First-principles data

Crystal; Symmetry; System; Functional; Remark; Result
Ge1 N1 O2 Sc1; Imma; -; PBEsol; -; lowest optical phonon at the zone centre (negative if imaginary) -229.5 cm⁻¹
Pb6 S2 Se3 Te1; Amm2; -; HSE06; -; volume 30 Å³ per atom
Ir1 La6 O12; R-3; -; MACE-MPA-0+D3(BJ) (machine-learned potential); -; energy of formation -3.1 eV per atom
Cr6 N2 Pd1 Pt1; Fm-3m; -; HSE06; -; volume 11 Å³ per atom
Sr6SnGeNF; F-43m; -; MS2; doubtful: it includes the strain energy of another functional's geometry; energy of formation -1.1 eV per atom
B4 Ti1 Zr1; P6/mmm; (2,2) superlattice; PBEsol; -; "resistivity from phonons at 300 K (in the basal plane) 5.590 μΩ cm; resistivity from phonons at 300 K (along c) 8.034 μΩ cm; electron-phonon coupling constant λ 0.125; electrons' mean free path at 300 K 41.08 nm"
RhPb2; I4/mcm; -; HISS; -; lowest optical phonon at the zone centre (negative if imaginary) 67.00 cm⁻¹
MgBePH; P3m1; -; RPA@r²SCAN; -; energy of formation -0.4 eV per atom